DFT results

monoclinic ordered Ta0.5Nb0.5As2 (P2/m) by DFT-LDA -> calculated energy band gap 0.00 eV
hexagonal TaCo3 (10-10) surface (P6_3/mmc), 8.8 Å thick by HSEsol -> density of states N(E) averaged over approximately E_F ± 0.2 eV 0.344 states/eV per atom, spin polarization near the Fermi level -26.05 %, max. atomic spin moment m_s 1.893 μB
NbMo2Se2Te4 (P3m1) by r²SCAN+SOC -> density of states N(E) averaged over approximately E_F ± 0.4 eV 0.480 states/eV per atom
ilmenite-type zinc metatitanate (10-11) surface, 12.5 Å thick by DFT (PBEsol) -> VBM depth below vacuum 6.74 eV
monoclinic La2YIn3Te6 (010) surface (C2/m), 6.7 Å thick by HSE06 hybrid DFT -> calculated energy band gap 0.60 eV
trigonal Cu3In2 (0001) surface (P-3m1), 5.4 Å thick by DFT (PBEsol) -> calculated energy band gap 0.00 eV
Ge6TeSe5 (Cm) by r2SCAN meta-GGA -> cell parameter a 7.590 angstrom, b-axis lattice constant 11.88 angstrom, c-axis length 6.865 angstrom
trigonal AuSnBi (P3m1) by PET-OMat-S (machine-learned potential) -> formation energy -0.06 eV/atom
monoclinic Cr2Ag2SbS6 (010) surface (C2/m), 5.4 Å thick by HSE06 hybrid DFT -> max. atomic spin moment m_s 2.843 μB
triclinic PdAg2GaF6 (P-1), neutral helium in an interstitial position, simulation box of 30 atoms by OFR2 (remark: doubtful: the average over energy may be far from the value at the Fermi level itself, and can even change the other way) -> density of states N(E) averaged over approximately E_F ± 0.4 eV 0.274 states/eV per atom
rhombohedral Cd4HgSTe4 (R3m), selenium substituting for sulfur, 1 of 4 replaced by optB88-vdW -> calculated occupied-unoccupied gap 0.000 eV
pyrite-type iridium dioxide, fluorine substituting for oxygen, 12.5% F substitution by optB88-vdW -> density of states N(E) averaged over approximately E_F ± 0.4 eV 0.578 states/eV per atom
orthorhombic KSrNb2O6F (Immm), hafnium substituting for niobium, 1 of 8 replaced by r2SCAN meta-GGA (remark: doubtful: the moment doesn't fit the electron count, so bands are partly filled on this k-mesh) -> M_tot per cell 0.551 μB, max. atomic spin moment m_s 0.251 μB
orthorhombic PbSn2Te3 (010) surface (Immm), 9.5 Å thick by r2SCAN meta-GGA -> conduction band minimum below the vacuum level 3.75 eV
orthorhombic TaNb2MoSe8 (Pmm2), neutral selenium vacancy (site 3 of 4), simulation box of 24 atoms by rev-vdW-DF2 -> density of states N(E) averaged over approximately E_F ± 0.4 eV 0.501 states/eV per atom
cubic Li3TeF (Pm-3m) by DFT-LDA -> Hill-averaged shear modulus G_H 35.42 GPa, isotropic Young's modulus in the Voigt–Reuss–Hill (VRH) scheme 85.42 GPa, C11 91.97 GPa, C12 26.62 GPa, C44 37.37 GPa, Poisson's ratio from the Hill-averaged bulk and shear moduli 0.206
orthorhombic ordered Ge0.75Si0.25 (010) surface (Pmm2), 6.5 Å layer with hydrogen surface passivation by HSE06 hybrid DFT -> VBM depth below vacuum 4.83 eV
monoclinic InAl2As3 (Cc) by AM05 (remark: doubtful: it includes the strain energy of another functional's geometry) -> formation energy -0.36 eV/atom
tetragonal TaRh2Zn (100) surface (I4/mmm), 4.1 Å thick by HSE06 hybrid DFT -> density of states N(E) averaged over approximately E_F ± 0.2 eV 0.613 states/eV per atom
cubic PdHg (001) surface (P2_13), 10.4 Å thick by HSE06 hybrid DFT -> calculated energy band gap 0.00 eV
L21 TiNi2Sn (110) surface, 4.3 Å thick by N12 -> WF 4.08 eV
NbW3S6Te2 (P3m1), Cl substituting for S (site 2 of 6), 1 in 18 by MACE-MPA-0 (machine-learned potential) (remark: doubtful: it includes the strain energy of another functional's geometry) -> substitutional energy 0.75 eV
hafnium disulphide (HfS2), freestanding sheet by HISS -> calculated max. energy gap near E_F 2.609 eV, calculated occupied-unoccupied gap 2.609 eV
triclinic Ru2TaNbC3 (P-1) by PET-OMat-S (machine-learned potential) -> speed of sound (shear waves, polycrystal) 3.252 km s⁻¹, θ_D from elastic constants 469.0 K
orthorhombic ordered PbSe0.6Te0.4 (010) surface (Immm), 6.3 Å thick by HSE06 hybrid DFT -> surface energy 0.09 J m⁻²
ZrTi3Sb2P2 (P3m1), neutral Ti vacancy (site 2 of 3), 32-atom cell, from the pure elements by MACE-MPA-0 (machine-learned potential) -> energy of formation 2.47 eV
chalcopyrite zinc silicon diphosphide (I-42d) by DFT-LDA -> cell volume per atom 18.3 A^3/atom
cubic copper selenophosphate (Cu3PSe4) (P-43m), neutral selenium vacancy, simulation box of 32 atoms by DFT-LDA -> density of states N(E) averaged over approximately E_F ± 0.4 eV 0.325 states/eV per atom
hexagonal ZrPtSi (P6_3mc) by PET-MAD-S 1.6 (machine-learned potential) -> Hill-averaged shear modulus G_H 79.75 GPa, isotropic Young's modulus in the Voigt–Reuss–Hill (VRH) scheme 207.2 GPa, C11 287.0 GPa, C12 145.4 GPa, C13 121.9 GPa, C33 215.7 GPa
trigonal Ti5Cu3Al2 (P3m1), neutral aluminum on the copper site (site 3 of 3), 40-atom supercell, elemental reference states by HSE06 hybrid DFT (remark: doubtful: it includes the strain energy of another functional's geometry) -> energy of formation -0.22 eV
antifluorite dimagnesium germanide (111) surface (Fm-3m), 7.4 Å thick by DFT-LDA -> VBM depth below vacuum 3.45 eV
Ag12Zn3Al (P4/mmm), neutral C interstitial, 32-atom cell by r2SCAN meta-GGA -> largest displacement of a host atom 0.133 angstrom